Within AM05, a (001)-oriented VPtNi surface (space group C2/c, monoclinic) (t_film = 6.4 Å) is found to have a computed bandgap of 0.00 eV.

Within GGA-PBEsol, MgCdZn2S4 (space group R3m, rhombohedral) is found to have a computed bandgap of 1.59 eV.